Q: What does DFT (r2SCAN) give for a (110)-oriented surface of NbRh4Al5 (P4/mmm, tetragonal) (8.3 Å thin film)?
A: The work function Φ is 4.69 eV.

Task: estimate the HSE03 result for a (10-10)-oriented surface of Ni3Sn (P63/mmc, hexagonal) (4.5 Å thin film).
Answer: DOS near EF (about ±0.2 eV) 0.671 states/eV per atom

Q: What does OFR2 give for an Au substitutional on Ni (Au_Ni) in LaNiCuGa (R3m, rhombohedral) (1-in-8 replacement)?
A: The DOS near EF (about ±0.4 eV) is 0.720 states/eV per atom.

Task: estimate the DFT (PBEsol) result for Pd substituting for Au (site 1 of 5) in Au5In9Sn (Cm) (1 in 15).
Answer: unit cell dimension a 8.040 angstrom, cell parameter along the b axis 4.636 angstrom, c-axis lattice parameter 18.96 angstrom, ⟨d⟩ from the doped site to its 8 NNs 2.767 angstrom and relative variation of the volume per atom -0.536 %

Q: What does DFT (r2SCAN) give for a (001)-oriented surface of Ti6Co5Cu (Immm, orthorhombic) (18.8 Å thin film) (remark: doubtful)?
A: The net magnetization is 0.18 μB per atom.

Task: estimate the r²SCAN+SOC result for a (11-20)-oriented surface of FrCrSe2 (R-3m, rhombohedral) (3.9 Å thin film).
Answer: work function Φ 3.31 eV

Task: estimate the DFT (r2SCAN) result for a neutral Co-on-Sc antisite defect (Co_Sc) in ScCoCuSn (F-43m, cubic) (32 atoms per supercell, pure elements as reference).
Answer: energy of formation 0.57 eV

Q: What does mBEEF give for Cu substituting for In in InSiTe3 (P-31m) (1 in 6) (remark: doubtful: it includes the strain energy of another functional's geometry)?
A: The substitution energy E_sub is 1.83 eV.